compound	symmetry	case	theory	remark	result	experimental value
nickel(II) iodide	-	free-standing 2D crystal	PBEsol+U	not the ground state	lowest q = 0 optical phonon frequency ν_opt (minus sign if imaginary) 71.66 cm^-1	-
Ti2CdSi (titanium cadmium silicide)	Pmmm, No. 47	-	DFT (PBEsol)	-	lowest q = 0 optical phonon frequency ν_opt (minus sign if imaginary) 116.6 cm^-1	-
TaHfC (tantalum hafnium carbide)	P3m1, No. 156	-	MACE-MPA-0 (machine-learned potential)	-	lowest q = 0 optical phonon frequency ν_opt (minus sign if imaginary) 104.5 cm^-1	-
anatase hafnia	I4_1/amd, No. 141	-	DFT (PBEsol)	-	lowest q = 0 optical phonon frequency ν_opt (minus sign if imaginary) 116.7 cm^-1; ε_∞ (isotropic average) 4.140; direction-averaged n(0) 2.035; n_e − n_o -0.025	HfO2 (phase not stated): electronic permittivity 4 (refractive index squared), refractive index 2.08 (at 480 nm)
CdZnSSe	P3m1, No. 156	-	CHGNet 0.3.0+D3(BJ) (machine-learned potential)	-	lowest q = 0 optical phonon frequency ν_opt (minus sign if imaginary) 54.38 cm^-1	-
Tl2CdGeTe4	I-42m, No. 121	-1% strain applied along the [001] axis	DFT (PBE)	-	lowest q = 0 optical phonon frequency ν_opt (minus sign if imaginary) 20.06 cm^-1	-
PbHgTe2	R-3m	-	DFT (PBEsol)	-	lowest q = 0 optical phonon frequency ν_opt (minus sign if imaginary) 51.70 cm^-1	-
ordered Sn0.5Ge0.25Si0.25	P3m1, No. 156	-	PET-MAD-S 1.6 (machine-learned potential)	-	lowest q = 0 optical phonon frequency ν_opt (minus sign if imaginary) 50.90 cm^-1	-
cubic perovskite yttrium orthoaluminate	-	under 2.5 GPa	DFT (PBEsol)	doubtful	lowest q = 0 optical phonon frequency ν_opt (minus sign if imaginary) -87.13 cm^-1	-
InB3Sb4	R3m, No. 160	-	PET-OMat-S (machine-learned potential)	-	lowest q = 0 optical phonon frequency ν_opt (minus sign if imaginary) 27.89 cm^-1	-
ordered Zr0.5Hf0.5O2	P-4m2, No. 115	+2% biaxial (001) strain at constant perpendicular cell length	DFT (PBE)	-	lowest q = 0 optical phonon frequency ν_opt (minus sign if imaginary) -56.22 cm^-1	-
Mn3Co4 intermetallic	R-3m, No. 166	-	PET-OMat-S (machine-learned potential)	-	lowest q = 0 optical phonon frequency ν_opt (minus sign if imaginary) 83.12 cm^-1	-
Y2ScGaN4 (yttrium scandium gallium nitride)	R-3m, No. 166	-	PET-OMat-S (machine-learned potential)	-	lowest q = 0 optical phonon frequency ν_opt (minus sign if imaginary) 60.71 cm^-1	-
CsCdI2Br	Pmmm, No. 47	-1.2% strain applied along the [010] axis	DFT-LDA	-	lowest q = 0 optical phonon frequency ν_opt (minus sign if imaginary) -26.02 cm^-1	-
Pb2SSe	P4/mmm	+2% uniaxial strain along [001]	MACE-MPA-0 (machine-learned potential)	-	lowest q = 0 optical phonon frequency ν_opt (minus sign if imaginary) -63.87 cm^-1	-
KCuH3 (potassium copper hydride)	I4/mcm, No. 140	+2.4% strain applied along the [110] axis	WC	doubtful: it relaxed to a cell whose proportions differ from the given one's by over 8%	lowest q = 0 optical phonon frequency ν_opt (minus sign if imaginary) 74.96 cm^-1	-
Ag4BN2Cl	P4/mmm, No. 123	-	MACE-MPA-0 (machine-learned potential)	-	lowest q = 0 optical phonon frequency ν_opt (minus sign if imaginary) 42.27 cm^-1	-
In2GaNAs2	Imm2, No. 44	-	PET-OMat-S (machine-learned potential)	-	lowest q = 0 optical phonon frequency ν_opt (minus sign if imaginary) 46.73 cm^-1	-
GeBi2Te4	-	free-standing 2D crystal, in-plane ε_xx = ε_yy = +1%	DFT (PBEsol)	-	lowest q = 0 optical phonon frequency ν_opt (minus sign if imaginary) 31.14 cm^-1	-
hexagonal close-packed aluminum	-	+1% biaxial (0001) strain at constant perpendicular cell length	DFT (PBE)	-	lowest q = 0 optical phonon frequency ν_opt (minus sign if imaginary) 132.3 cm^-1	-
Ba2InTaO6	P4/mmm	-	DFT (PBE)	-	lowest q = 0 optical phonon frequency ν_opt (minus sign if imaginary) -151.4 cm^-1; ε_∞ (isotropic average) 4.901; direction-averaged n(0) 2.214	-
ordered AlAs0.5Sb0.5	R3m, No. 160	under +3% shear between [1-100] and [0001]	PET-OMat-S+D3(BJ) (machine-learned potential)	-	lowest q = 0 optical phonon frequency ν_opt (minus sign if imaginary) 53.57 cm^-1	-
Ba2TiSnO6	Fm-3m	-	DFT (PBE)	-	lowest q = 0 optical phonon frequency ν_opt (minus sign if imaginary) 118.6 cm^-1; ε_∞ (isotropic average) 5.355; direction-averaged n(0) 2.314; n_e − n_o 0.000	-
Na6SbBi	P-6m2, No. 187	[1-100] axis strained by +1%, remaining dimensions unchanged	PET-MAD-S 1.6 (machine-learned potential)	-	lowest q = 0 optical phonon frequency ν_opt (minus sign if imaginary) 35.36 cm^-1	-
HfTi3V2N6	Pmm2	-	GFN1-xTB (tight binding)	-	lowest q = 0 optical phonon frequency ν_opt (minus sign if imaginary) 106.5 cm^-1	-
ordered Ga0.5Al0.5N	Pmc2_1, No. 26	keeping the InAlN2 lattice	DFT (PBEsol)	-	lowest q = 0 optical phonon frequency ν_opt (minus sign if imaginary) 141.3 cm^-1	-
In2GaN2As	Imm2	-	DFT (PBE)	-	lowest q = 0 optical phonon frequency ν_opt (minus sign if imaginary) 80.01 cm^-1	-
rock-salt InN	Fm-3m	+1.6% biaxial strain in the (001) plane	MACE-MPA-0 (machine-learned potential)	-	lowest q = 0 optical phonon frequency ν_opt (minus sign if imaginary) 131.5 cm^-1	-
lead selenide	-	free-standing 2D crystal, in-plane ε_xx = ε_yy = +4.8%	PET-OMAD-S (machine-learned potential)	-	lowest q = 0 optical phonon frequency ν_opt (minus sign if imaginary) -50.98 cm^-1	-
lithium barium fluoride	Pm-3m, No. 221	under +3% shear between [110] and [001]	MACE-MPA-0+D3(BJ) (machine-learned potential)	-	lowest q = 0 optical phonon frequency ν_opt (minus sign if imaginary) 120.0 cm^-1	-
ScAlGa2N4	R3m	+1.6% biaxial strain in the (0001) plane	DFT (PBE)	-	lowest q = 0 optical phonon frequency ν_opt (minus sign if imaginary) 100.6 cm^-1; ε_∞ (isotropic average) 8.485; direction-averaged n(0) 2.913; n_e − n_o -0.071	-
In2GaAlO6	P-6m2	+2.4% biaxial strain in the (0001) plane	DFT (PBEsol)	-	lowest q = 0 optical phonon frequency ν_opt (minus sign if imaginary) 88.24 cm^-1; ε_∞ (isotropic average) 4.336; direction-averaged n(0) 2.082	-